Simulation summary

Within scalar-relativistic PBE0, a single gas-phase pair of neutral Li and F atoms (lowest state found, head-on (180° c.m. scattering), c.m. energies) (remark: not checked against measurements) is found to have a minimum internuclear distance at a collision energy of 1 eV of 1.027 Å, a minimum internuclear distance at a collision energy of 3 eV of 0.984 Å, a minimum internuclear distance at a collision energy of 10 eV of 0.880 Å, a minimum internuclear distance at a collision energy of 30 eV of 0.717 Å, a minimum internuclear distance at a collision energy of 100 eV of 0.4592 Å and a minimum internuclear distance at a collision energy of 300 eV of 0.2936 Å.

a single gas-phase pair of neutral Nb and Pd atoms (lowest state found, head-on (180° c.m. scattering), c.m. energies) was studied in scalar-relativistic Hartree-Fock (remark: not checked against measurements), where its minimum internuclear distance at a collision energy of 1000 eV equals 0.685 Å and its minimum internuclear distance at a collision energy of 3000 eV equals 0.4847 Å.

a single gas-phase pair of neutral Be and Hg atoms (lowest state found, head-on (180° c.m. scattering), c.m. energies) was studied in scalar-relativistic MP2 (remark: not checked against measurements), where its minimum internuclear distance at a collision energy of 1000 eV equals 0.4007 Å and its minimum internuclear distance at a collision energy of 3000 eV equals 0.2561 Å.

a single gas-phase pair of neutral Ni and Y atoms (lowest state found, head-on (180° c.m. scattering), c.m. energies) was studied in scalar-relativistic CCSD(T) (remark: not checked against measurements), where its minimum internuclear distance at a collision energy of 1 eV equals 1.649 Å, its minimum internuclear distance at a collision energy of 3 eV equals 1.573 Å, its minimum internuclear distance at a collision energy of 10 eV equals 1.425 Å, its minimum internuclear distance at a collision energy of 300 eV equals 0.799 Å, its minimum internuclear distance at a collision energy of 1000 eV equals 0.597 Å and its minimum internuclear distance at a collision energy of 3000 eV equals 0.4158 Å.

a single gas-phase pair of neutral Tc and Os atoms (lowest state found, head-on (180° c.m. scattering), c.m. energies) was studied in scalar-relativistic MP2 (remark: not checked against measurements; lacks spin-orbit coupling, which matters here; less sure, as one determinant describes the pair poorly; far from CCSD(T), as second order isn't enough), where its minimum internuclear distance at a collision energy of 1 eV equals 1.644 Å.

Within scalar-relativistic LDA, a single gas-phase pair of neutral Mn and Hf atoms (lowest state found, head-on (180° c.m. scattering), c.m. energies) (remark: not checked against measurements; lacks spin-orbit coupling, which matters here) is found to have a minimum internuclear distance at a collision energy of 1 eV of 1.536 Å, a minimum internuclear distance at a collision energy of 3 eV of 1.483 Å, a minimum internuclear distance at a collision energy of 10 eV of 1.375 Å, a minimum internuclear distance at a collision energy of 30 eV of 1.227 Å and a minimum internuclear distance at a collision energy of 100 eV of 1.023 Å.

Within scalar-relativistic Hartree-Fock, a single gas-phase pair of neutral Pd and I atoms (lowest state found, head-on (180° c.m. scattering), c.m. energies) (remark: not checked against measurements) is found to have a minimum internuclear distance at a collision energy of 1 eV of 2.060 Å, a minimum internuclear distance at a collision energy of 3 eV of 1.957 Å, a minimum internuclear distance at a collision energy of 10 eV of 1.743 Å, a minimum internuclear distance at a collision energy of 30 eV of 1.505 Å, a minimum internuclear distance at a collision energy of 100 eV of 1.232 Å and a minimum internuclear distance at a collision energy of 300 eV of 0.986 Å.

a single gas-phase pair of neutral Hf and Pt atoms (lowest state found, head-on (180° c.m. scattering), c.m. energies) was studied in scalar-relativistic PBE0 (remark: not checked against measurements), where its minimum internuclear distance at a collision energy of 300 eV equals 0.988 Å, its minimum internuclear distance at a collision energy of 1000 eV equals 0.762 Å and its minimum internuclear distance at a collision energy of 3000 eV equals 0.580 Å.

a single gas-phase pair of neutral Ru and Ag atoms (lowest state found, head-on (180° c.m. scattering), c.m. energies) was studied in scalar-relativistic PBE0 (remark: not checked against measurements), where its minimum internuclear distance at a collision energy of 1 eV equals 2.031 Å, its minimum internuclear distance at a collision energy of 3 eV equals 1.908 Å, its minimum internuclear distance at a collision energy of 10 eV equals 1.692 Å, its minimum internuclear distance at a collision energy of 30 eV equals 1.442 Å, its minimum internuclear distance at a collision energy of 100 eV equals 1.163 Å and its minimum internuclear distance at a collision energy of 300 eV equals 0.923 Å.

Within scalar-relativistic MP2, a single gas-phase pair of neutral B and Hf atoms (lowest state found, head-on (180° c.m. scattering), c.m. energies) (remark: not checked against measurements) is found to have a minimum internuclear distance at a collision energy of 1000 eV of 0.4116 Å and a minimum internuclear distance at a collision energy of 3000 eV of 0.2683 Å.

Within scalar-relativistic Hartree-Fock, a single gas-phase pair of neutral Ge and Rb atoms (lowest state found, head-on (180° c.m. scattering), c.m. energies) (remark: not checked against measurements) is found to have a minimum internuclear distance at a collision energy of 1 eV of 2.408 Å, a minimum internuclear distance at a collision energy of 3 eV of 2.188 Å, a minimum internuclear distance at a collision energy of 10 eV of 1.773 Å, a minimum internuclear distance at a collision energy of 30 eV of 1.435 Å, a minimum internuclear distance at a collision energy of 100 eV of 1.103 Å and a minimum internuclear distance at a collision energy of 300 eV of 0.836 Å.

an isolated pair of neutral Ga and Ba atoms (lowest electronic state found, head-on collision, by centre-of-mass energy) was studied in scalar-relativistic LDA (remark: not checked against measurements), where its minimum internuclear distance at a collision energy of 1 eV equals 2.211 Å, its minimum internuclear distance at a collision energy of 3 eV equals 2.026 Å, its minimum internuclear distance at a collision energy of 10 eV equals 1.749 Å, its minimum internuclear distance at a collision energy of 30 eV equals 1.465 Å, its minimum internuclear distance at a collision energy of 100 eV equals 1.151 Å and its minimum internuclear distance at a collision energy of 300 eV equals 0.896 Å.

Within scalar-relativistic r²SCAN, a single gas-phase pair of neutral Li and Cu atoms (lowest state found, head-on (180° c.m. scattering), c.m. energies) (remark: not checked against measurements) is found to have a minimum internuclear distance at a collision energy of 1000 eV of 0.2633 Å and a minimum internuclear distance at a collision energy of 3000 eV of 0.1554 Å.

a single gas-phase pair of neutral Fe and Y atoms (lowest state found, head-on (180° c.m. scattering), c.m. energies) was studied in scalar-relativistic PBE0 (remark: not checked against measurements), where its minimum internuclear distance at a collision energy of 1000 eV equals 0.586 Å and its minimum internuclear distance at a collision energy of 3000 eV equals 0.4066 Å.

Within scalar-relativistic MP2, an isolated pair of neutral Mg and Ir atoms (lowest electronic state found, head-on collision, by centre-of-mass energy) (remark: not checked against measurements; lacks spin-orbit coupling, which matters here) is found to have a minimum internuclear distance at a collision energy of 10 eV of 1.531 Å, a minimum internuclear distance at a collision energy of 30 eV of 1.285 Å and a minimum internuclear distance at a collision energy of 100 eV of 1.016 Å.

a single gas-phase pair of neutral Mn and Co atoms (lowest state found, head-on (180° c.m. scattering), c.m. energies) was studied in scalar-relativistic r²SCAN (remark: not checked against measurements), where its minimum internuclear distance at a collision energy of 1000 eV equals 0.515 Å and its minimum internuclear distance at a collision energy of 3000 eV equals 0.3597 Å.

a single gas-phase pair of neutral Br and I atoms (lowest state found, head-on (180° c.m. scattering), c.m. energies) was studied in scalar-relativistic Hartree-Fock (remark: not checked against measurements), where its minimum internuclear distance at a collision energy of 1000 eV equals 0.687 Å and its minimum internuclear distance at a collision energy of 3000 eV equals 0.4813 Å.

a single gas-phase pair of neutral Ga and As atoms (lowest state found, head-on (180° c.m. scattering), c.m. energies) was studied in scalar-relativistic PBE0 (remark: not checked against measurements), where its minimum internuclear distance at a collision energy of 1000 eV equals 0.581 Å and its minimum internuclear distance at a collision energy of 3000 eV equals 0.4046 Å.

Within scalar-relativistic ωB97M-V, a single gas-phase pair of neutral P and Fe atoms (lowest state found, head-on (180° c.m. scattering), c.m. energies) (remark: not checked against measurements) is found to have a minimum internuclear distance at a collision energy of 1000 eV of 0.4599 Å and a minimum internuclear distance at a collision energy of 3000 eV of 0.3047 Å.

Within scalar-relativistic Hartree-Fock, an isolated pair of neutral N and Au atoms (lowest electronic state found, head-on collision, by centre-of-mass energy) (remark: not checked against measurements) is found to have a minimum internuclear distance at a collision energy of 1000 eV of 0.4753 Å and a minimum internuclear distance at a collision energy of 3000 eV of 0.3187 Å.

Within scalar-relativistic LDA, a single gas-phase pair of neutral Fe and Co atoms (lowest state found, head-on (180° c.m. scattering), c.m. energies) (remark: not checked against measurements) is found to have a minimum internuclear distance at a collision energy of 1000 eV of 0.516 Å and a minimum internuclear distance at a collision energy of 3000 eV of 0.3641 Å.

Within scalar-relativistic r²SCAN, a single gas-phase pair of neutral Sb and W atoms (lowest state found, head-on (180° c.m. scattering), c.m. energies) (remark: not checked against measurements) is found to have a minimum internuclear distance at a collision energy of 300 eV of 0.993 Å, a minimum internuclear distance at a collision energy of 1000 eV of 0.744 Å and a minimum internuclear distance at a collision energy of 3000 eV of 0.549 Å.

an isolated pair of neutral Ca and Cr atoms (lowest electronic state found, head-on collision, by centre-of-mass energy) was studied in scalar-relativistic PBE0 (remark: not checked against measurements), where its minimum internuclear distance at a collision energy of 1000 eV equals 0.4888 Å and its minimum internuclear distance at a collision energy of 3000 eV equals 0.3272 Å.

Within scalar-relativistic PBE0, a single gas-phase pair of neutral K and Hg atoms (lowest state found, head-on (180° c.m. scattering), c.m. energies) (remark: not checked against measurements) is found to have a minimum internuclear distance at a collision energy of 1 eV of 2.558 Å, a minimum internuclear distance at a collision energy of 3 eV of 2.204 Å, a minimum internuclear distance at a collision energy of 10 eV of 1.789 Å, a minimum internuclear distance at a collision energy of 30 eV of 1.452 Å, a minimum internuclear distance at a collision energy of 100 eV of 1.128 Å and a minimum internuclear distance at a collision energy of 300 eV of 0.870 Å.

a single gas-phase pair of neutral N and Al atoms (lowest state found, head-on (180° c.m. scattering), c.m. energies) was studied in scalar-relativistic PBE0 (remark: not checked against measurements), where its minimum internuclear distance at a collision energy of 1000 eV equals 0.2972 Å and its minimum internuclear distance at a collision energy of 3000 eV equals 0.1675 Å.

Within scalar-relativistic ωB97M-V, a single gas-phase pair of neutral Si and Br atoms (lowest state found, head-on (180° c.m. scattering), c.m. energies) (remark: not checked against measurements) is found to have a minimum internuclear distance at a collision energy of 1000 eV of 0.501 Å and a minimum internuclear distance at a collision energy of 3000 eV of 0.3283 Å.

a single gas-phase pair of neutral Ge and W atoms (lowest state found, head-on (180° c.m. scattering), c.m. energies) was studied in scalar-relativistic LDA (remark: not checked against measurements; lacks spin-orbit coupling, which matters here), where its minimum internuclear distance at a collision energy of 1 eV equals 1.774 Å, its minimum internuclear distance at a collision energy of 3 eV equals 1.710 Å, its minimum internuclear distance at a collision energy of 10 eV equals 1.569 Å, its minimum internuclear distance at a collision energy of 30 eV equals 1.374 Å and its minimum internuclear distance at a collision energy of 100 eV equals 1.119 Å.

Within scalar-relativistic Hartree-Fock, a single gas-phase pair of neutral K and Os atoms (lowest state found, head-on (180° c.m. scattering), c.m. energies) (remark: not checked against measurements; lacks spin-orbit coupling, which matters here) is found to have a minimum internuclear distance at a collision energy of 3 eV of 2.117 Å, a minimum internuclear distance at a collision energy of 10 eV of 1.704 Å, a minimum internuclear distance at a collision energy of 30 eV of 1.395 Å and a minimum internuclear distance at a collision energy of 100 eV of 1.090 Å.

Within scalar-relativistic r²SCAN, a single gas-phase pair of neutral F and V atoms (lowest state found, head-on (180° c.m. scattering), c.m. energies) (remark: not checked against measurements; r2SCAN's free V atom has a configuration that isn't the lowest in CCSD(T)) is found to have a minimum internuclear distance at a collision energy of 1 eV of 1.299 Å, a minimum internuclear distance at a collision energy of 3 eV of 1.255 Å, a minimum internuclear distance at a collision energy of 10 eV of 1.148 Å, a minimum internuclear distance at a collision energy of 30 eV of 0.982 Å and a minimum internuclear distance at a collision energy of 100 eV of 0.753 Å.

Within scalar-relativistic CCSD(T), a single gas-phase pair of neutral Mg and Y atoms (lowest state found, head-on (180° c.m. scattering), c.m. energies) (remark: not checked against measurements) is found to have a minimum internuclear distance at a collision energy of 30 eV of 1.339 Å, a minimum internuclear distance at a collision energy of 100 eV of 0.996 Å, a minimum internuclear distance at a collision energy of 300 eV of 0.718 Å, a minimum internuclear distance at a collision energy of 1000 eV of 0.4958 Å and a minimum internuclear distance at a collision energy of 3000 eV of 0.3231 Å.

an isolated pair of neutral Li and Bi atoms (lowest electronic state found, head-on collision, by centre-of-mass energy) was studied in scalar-relativistic r²SCAN (remark: not checked against measurements), where its minimum internuclear distance at a collision energy of 300 eV equals 0.573 Å, its minimum internuclear distance at a collision energy of 1000 eV equals 0.3696 Å and its minimum internuclear distance at a collision energy of 3000 eV equals 0.230 Å.

Within scalar-relativistic LDA, a single gas-phase pair of neutral N and Hf atoms (lowest state found, head-on (180° c.m. scattering), c.m. energies) (remark: not checked against measurements; lacks spin-orbit coupling, which matters here) is found to have a minimum internuclear distance at a collision energy of 1 eV of 1.293 Å, a minimum internuclear distance at a collision energy of 3 eV of 1.260 Å, a minimum internuclear distance at a collision energy of 10 eV of 1.174 Å, a minimum internuclear distance at a collision energy of 30 eV of 1.036 Å and a minimum internuclear distance at a collision energy of 100 eV of 0.842 Å.